Calculated properties

r2SCAN+rVV10 gives one He atom in amorphous TiSi2O6 (at one cell's bottleneck, in a ring of 3 Ti, 3 Si and 6 O atoms, centred 2.26 Å from the nearest atom of the undisturbed glass, closest contact He to O 2.40 Å, at the transition state) (remark: a learned potential made the glass) a harmonic wavenumber ν̃ of the highest-frequency guest mode in a rigid glass matrix of 410 cm⁻¹ and a 2nd highest harmonic frequency of the guest (host atoms fixed) of 370 cm⁻¹.
r2SCAN on HSE06 geometries gives a pair made of a vanadium-for-Si substitution and a S-for-C substitution in 4H-silicon carbide (4H polytype, charge +1, spin 1, on the quasi-cubic site of C and the quasi-cubic site of Si, about C3v symmetry, nucleus: Si with 3 C at 1.84 to 1.85 Å and 1 S at 2.18 Å, 3.73 Å from the atom with the most spin, mean of 3 alike) (remark: the isotropic part lacks core polarization) a ²⁹Si a_iso of -8.69 MHz and an anisotropic ²⁹Si hyperfine constant b (A∥ = a + 2b) of -0.96 MHz.
HSE06 hybrid DFT gives the H-Si pair (H_{i}–Si_{Al}) in rhombohedral lanthanum aluminum oxide (charge-state-specific ground-state geometry) (remark: rough, as the host's stress is far from linear; not checked against measurements) a minimum principal component of the elastic dipole tensor for q = 0 (positive = expansive) of -8.2 eV, a middle principal value of the elastic dipole tensor Pij at q = 0 (positive = expands the crystal) of 2.6 eV and a largest principal value of the elastic dipole tensor in charge state 0 (positive for lattice expansion) of 19.5 eV.
RPBE//r2SCAN+rVV10 predicts that the etch step (*Si)2SiCl2 + H(g) → (*Si)SiHCl2 + *Si• (H• breaking the Si-Si back bond; once the site has reacted with 1 Cl2) on Si(111), with one Cl on each top Si atom (1.15 nm² cell) (remark: r2SCAN+rVV10 missed its lab check on barriers; an adsorbed atom starts beneath the surface; includes the strain of a crowded layer; semilocal DFT tends to lower or remove radicals' barriers; the path was followed in a higher electronic state) has an energy barrier from the adsorbed state of 0.31 eV, a transition-state energy vs. reactants at infinite separation of 0.37 eV and an overall activation energy, taken as the largest climb from any state to a later one of 0.37 eV.
r2SCAN+rVV10 predicts that Zr(NEtMe)4 adsorbed on bare rutile SnO2(110) (coverage 0.58 per nm², intact) (remark: the gap nearly closes, so it's sensitive to the cell and method; at best metastable, as a reacted form is lower in r2SCAN+rVV10) has a shortest N-Sn bond length between adsorbate and surface of 2.29 angstrom, a shortest Zr-O bond length between adsorbate and surface of 2.07 angstrom, a largest Δd(Zr-N) on adsorption of 0.269 angstrom, a largest Δd(C-N) on adsorption of 0.048 angstrom and a largest Δd(C-H) on adsorption of -0.013 angstrom.
LAK on r2SCAN geometries predicts that W-doped MgZnO2 (Pmc2₁) with 3.12% of the Mg sites replaced by W (6.6×10²⁰ cm⁻³) (ordered-alloy crystal, periodically repeated neutral dopant, fixed undoped r2SCAN cell, mirror-only (m) site, no spin–orbit coupling) (remark: not checked against measurements; another form is close in energy, and other methods may prefer it) has a calculated mean energy of the majority-spin W d level in the gap relative to the VBM of 2.11 eV, a calculated lower band edge of the majority-channel W d gap level with respect to the VBM of 2.01 eV, a calculated top of the majority-spin W d level in the gap above the valence band edge of 2.22 eV, a filling fraction of the majority-spin W d state in the bandgap of 100 % and a W contribution to the W d level within the band gap, majority-spin channel of 67 %.
LAK on r2SCAN geometries gives a Ga atom (with a share of the trapped electrons; neighbours O at 1.84, 1.91 and 1.97 Å; nearest metal Ga at 2.43 Å; 1.39 Å from the defect) at an O vacancy with one H 2.9 Å away (charge -1; as H on metal; the missing O was bonded to 4 Ga; the metals nearest to the vacant site are Ga at 1.4 Å, Ga at 1.5 Å, Ga at 2.4 Å, Ga at 3.5 Å and Ga at 3.8 Å) in amorphous indium gallium oxide with an atomic In:Ga ratio of 1:5 (remark: such values missed their lab check; a learned potential made the glass; metals trap two of the electrons, and in HSE06 such forms are almost never as stable as charge +1; the sign means little, as η is near 1) a C_Q (e²qQ/h) of ⁷¹Ga of -25.5 MHz and a quadrupolar asymmetry parameter ηQ of 0.88.
DFT (PBEsol) predicts that the band of the Si-O stretch of OH bonded to Si (mixed with the bend of OH bonded to Si; motion of the slab's own bonds; 5 modes per cell) at the reacting site before the step O-H* + RuCp2 → O-Ru(C5H5)* + CpH on α-cristobalite SiO2(101) surface with 4.9 single silanol groups per nm² (simulation cell of 1.6 nm²) (remark: not checked against measurements) has an IR intensity per cell from the dynamic dipole normal to the surface of 300 km/mol.